DFT results

formula  space group  functional  result
Li-Pd-In compound LiPd2In  #225  DFT (PBEsol)  calculated bandgap 0.00 eV
Rb2KTcO4  I-4  r²SCAN+D3(BJ)-ATM  lowest zone-center optical phonon frequency (negative if imaginary) 57.12 cm^-1; mean high-frequency relative permittivity 3.102; long-wavelength index of refraction (isotropic average) 1.761